First-principles data

- Sc5Si2S3 in Cmmm: DFT-r2SCAN shear modulus 67 GPa, Young's modulus 166 GPa
- PbPtSe3 in Pnma, temperature: 300: r²SCAN+rVV10 lattice thermal conductivity along c at 300 K by the Boltzmann equation in r2SCAN 0.75 W/(m K)
- MgRhBi in I4/mmm: r²SCAN+rVV10 density 9.11 g/cm³, energy above competing phases -38 meV/atom, cohesive energy 3.80 eV/atom, states at Fermi level 0.30 per eV per atom
- Bi2SF4 in R3m: r²SCAN+rVV10 magnetic moment 0.0 μB/atom
- K3Ni2SbO6 in C2/m: r²SCAN+U largest atomic moment 1.71 μB, magnetisation 0.00 T, lead of parallel spins over the best other order -1 meV per magnetic atom
- CaAlGeN3 in Cc: DFT-HSE06 theoretical band gap 4.7 eV
- GeSi7C8 in P3m1, (10-10) surface plane: DFT-r2SCAN surface energy 2.5 J/m2
- Ag2ZnSiTe4 in I-4: DFT-HSE06 magnetic moment 0.0 μB/atom
- Na2InAlSn4 in Cc, (010) surface: r²SCAN+rVV10 surface energy 0.8 J/m2
- SiO(SO3) in P21/c, (010) surface: r²SCAN+rVV10 surface energy 0.1 J/m2
- (NH4)2K10NaZn6RhF28 in P1: r²SCAN+rVV10 formation energy -2.4 eV/atom
- Sr2Te5Cl2 in P-4m2: r²SCAN, for the best-conducting or the mean polarisation energy of the lowest plasmon for the best-conducting or the mean polarisation 3.73 eV
- Al2PSe in P-3m1: r²SCAN+rVV10 magnetic moment 0.0 μB/atom
- Ta8MoGa2Sn in C2/c: DFT-r2SCAN magnetic moment 0.0 μB/atom
- ZnBe4Te4Se in R3m, temperature: 300: DFT-HSE06 lattice thermal conductivity along c at 300 K by the Boltzmann equation in HSE06 18.88 W/(m K)
- CaBi6S4 in P-3m1, gap: HSE06, wavelength: 365, period: 100, width: 30, height: 150: r²SCAN, with independent particles film's refractive index n at 365 nm 3.70, film's extinction coefficient k at 365 nm 2.55
- MgZn2As2 in P42/nmc: DFT-HSE06 theoretical least direct gap 1.28 eV
- Th2AsI2 in R-3m: DFT (LDA) magnetic moment 0.0 μB/atom
- Ti5Ag2C3 in R-3m: DFT-PBEsol resistivity at 300 K 45 μΩ cm
- CaPrNiAlO6 in R3: DFT-r2SCAN volume 10 Å³/atom
- BiCdO3 in R3: DFT-r2SCAN volume 14 Å³/atom
- MgHgSb2 in P21/c: r²SCAN+rVV10 formation energy -0.1 eV/atom
- HgTe6 in C2, temperature: 300, bands: hse06, carriers: holes, doping: 19: strained cells' levels (r²SCAN, without spin-orbit coupling) holes' deformation potential 2.5 eV
- SrTeO3 in P21/c, temperature: 300: DFT-r2SCAN lattice thermal conductivity in its best direction at 300 K by the Boltzmann equation in r2SCAN 2.26 W/(m K), mean lattice thermal conductivity with one isotope of each element at 300 K by the Boltzmann equation in r2SCAN 1.97 W/(m K), share of the heat-carrying phonons' scattering that is by four-phonon collisions at 300 K by the Boltzmann equation in r2SCAN 12.3 %, free path beyond which half of the heat is carried at 300 K by the Boltzmann equation in r2SCAN 19.2 nm, lattice thermal conductivity along a at 300 K by the Boltzmann equation in r2SCAN 1.65 W/(m K), lattice thermal conductivity along b at 300 K by the Boltzmann equation in r2SCAN 2.12 W/(m K)
- VCoB3 in Cmcm: DFT-r2SCAN density 6.14 g/cm³, energy above competing phases -4 meV/atom, cohesive energy 6.17 eV/atom, states at Fermi level 0.34 per eV per atom
- Mo2Re2N in R-3m: r²SCAN+rVV10 formation energy -0.2 eV/atom
- LiPtSe in F-43m, (210) surface: r²SCAN+rVV10 (remark: perhaps lowered by a distortion) surface energy 0.1 J/m2
- Ag3PSe4 in I-42m: DFT-HSE06 theoretical least direct gap 1.44 eV, density 5.46 g/cm³, energy above competing phases 14 meV/atom
- Mg2NiO3 in P-3m1: r²SCAN+U bulk modulus 181 GPa
- NaLiCa4Sb2O2 in P2/m: G₀W₀@r²SCAN (with r²SCAN's spin-orbit coupling added) theoretical least direct gap by G0W0 with spin-orbit coupling 2.19 eV, theoretical excess of the least direct gap over the band gap by G0W0 with spin-orbit coupling 0.00 eV
- SrMnBiH in P4/nmm: DFT-HSE06 volume 23 Å³/atom
- CaLaInO2 in I4mm: DFT-r2SCAN width of the clear window above the lowest plasmon 0.17 eV, width of the hyperbolic range of photon energy 1.10 eV, chroma C* 47, lightness L* 62, redness a* 42, yellowness b* 19